Simulation summary

According to HSE06@PBE, the (100) surface of In2AlP2Sb (Imm2) (10.5 Å film) has an E_vac − E_VBM of 5.25 eV.
At the r²SCAN+D3(BJ) level, an ultrathin sheet of ordered Zr0.75Ti0.25Se2 (Pmm2) (1 layer thick) (remark: doubtful) shows an E_vac − E_VBM of 6.10 eV.
At the AM05 level, a (100)-oriented surface of ordered Hf0.5Ti0.5O2 (P21) (film 4.9 angstroms in thickness) shows an E_vac − E_VBM of 7.22 eV.
At the HSE06@PBE level, a (100)-oriented surface of stishovite (SiO2) (film 10.5 angstroms in thickness) shows an E_vac − E_VBM of 10.00 eV. Experimentally, SiO2 (amorphous) has an ionisation energy of 9.4 eV.